DFT results

We ran vdW-DF2 on a neutral Al vacancy in CaMgZn2Al (space group I-4m2) (25-atom cell, from the pure elements) (remark: doubtful: it includes the strain energy of another functional's geometry) and found that its formation energy is 1.02 eV.

We ran PBEsol on a neutral missing La atom in tetragonal La<sub>2</sub>MnPt<sub>4</sub>Si<sub>3</sub> (space group P-4m2) (30 atoms per supercell, pure elements as reference) (remark: not the ground state) and found that its formation energy is 4.51 eV.